Computed values

orthorhombic TiSi2 (titanium disilicide) (space group Cmcm), Ca solute, rich limits from the elemental reference phases or the onset of spontaneous vacancy formation, neglecting secondary compound phases / PBEsol on r²SCAN geometries (remark: the same calculation in r2SCAN missed its lab check) / Q (V_Si mechanism, equilibrium, Ti-rich, from the most stable site): 0.55 eV / Q (V_Si mechanism, equilibrium, Si-rich, from the most stable site): 3.89 eV
orthorhombic IrSi (iridium monosilicide) (space group Pnma), In solute, rich limits from the elemental reference phases or the onset of spontaneous vacancy formation, neglecting secondary compound phases / DFT-r2SCAN (remark: this method missed its lab check; this route is in doubt) / Q (V_Si mechanism, equilibrium, Ir-rich, from the most stable site): 3.10 eV / Q (V_Si mechanism, equilibrium, Si-rich, from the most stable site): 6.11 eV
hexagonal NbSi2 (niobium disilicide) (space group P6222), Mg solute, rich limits from the elemental reference phases or the onset of spontaneous vacancy formation, neglecting secondary compound phases / RPBE on r²SCAN geometries (remark: the same calculation in r2SCAN missed its lab check) / Q (V_Si mechanism, equilibrium, Nb-rich, from the most stable site): 2.24 eV / Q (V_Si mechanism, equilibrium, Si-rich, from the most stable site): 3.21 eV
ZrSi2 (space group Cmcm), dissolved Li, rich limits set by the pure elements or spontaneous vacancies, ignoring other compounds / PBEsol on r²SCAN geometries (remark: the same calculation in r2SCAN missed its lab check) / Q (V_Si mechanism, equilibrium, Zr-rich, from the most stable site): 1.37 eV / Q (V_Si mechanism, equilibrium, Si-rich, from the most stable site): 2.80 eV
cubic RuSi (ruthenium monosilicide) (space group Pm-3m), Be solute, rich limits from the elemental reference phases or the onset of spontaneous vacancy formation, neglecting secondary compound phases / RPBE on r²SCAN geometries (remark: the same calculation in r2SCAN missed its lab check; may not be converged with the cell's size; this route is in doubt) / Q (V_Si mechanism, equilibrium, Ru-rich, from the most stable site): 2.09 eV / Q (V_Si mechanism, equilibrium, Si-rich, from the most stable site): 2.56 eV